DFT results

With PBEsol, we obtain for TaTeF2 in P4/mmm a formation energy from the elements of -1.67 eV per atom. With MACE-MPA-0 (machine-learned potential), we obtain for Cd7Ge in P4/mmm a formation energy from the elements of 0.06 eV per atom. Calculations on Hf3SnO8 in Amm2 (+1.2% (001) biaxial strain) with PET-MAD-S 1.6+D3(BJ) (machine-learned potential) yield an average volume per atom of 11.3 Å³/atom. With PBEsol, we obtain for wurtzite aluminum arsenide (-1.5% (0001) biaxial strain) a relative change in the (0001) interplanar spacing of 0.765 %. Calculations on BeZnSnGeP4 in I-4 (strained +0.75% in shear between [001] and [110]) with LDA yield a hole effective mass mh* harmonically averaged over directions of 0.216 mₑ. With PBE, we obtain for t-lanthanum niobate (+0.75% (001) biaxial strain) a lattice parameter along the a axis of 5.470 angstrom, a length of lattice vector c of 11.65 angstrom, a density of 5.639 g/cm^3, a mean nearest-neighbour distance of 1.985 angstrom, a shortest O–neighbor distance in the first coordination shell of 1.877 angstrom and a largest O–ligand distance in the first coordination shell of 1.877 angstrom. Measurements on unstrained LaNbO4 (monoclinic, C2/c) find a density of 5.906 g/cm³ (powder, X-ray density, XRD unit cell). Calculations on ZrGeSi2O8 in C2 with PBEsol yield an avg. NN distance at the Zr site (4 neighbors) of 1.949 angstrom. With r2SCAN, we obtain for MgGeZn2O4 in P3m1 (remark: doubtful: it includes the strain energy of another functional's geometry) a formation energy from the elements of -1.68 eV per atom. With LDA, we obtain for Ce2SiGe in Pmn21 an average volume per atom of 22.4 Å³/atom. With PBEsol, we obtain for TaNbC2 in P-6 (-2.4% biaxial strain in the (0001) plane) an average DOS within approximately ±0.4 eV of the Fermi level of 0.488 states/eV per atom, an elastic strain energy of 18.28 meV atom⁻¹ and a mean in-plane stress σ∥ (positive = tensile) of -10.83 GPa. Calculations on Sc8AlInN10 in P2/m (+3% (001) biaxial strain) with LDA yield a mean in-plane stress σ∥ (positive = tensile) of 13.88 GPa. Calculations on CdZnTe2 in P-4m2 with r2SCAN+D3(BJ)-ATM (remark: without LO-TO splitting) yield a highest-frequency Γ mode without LO–TO splitting of 171 cm^-1.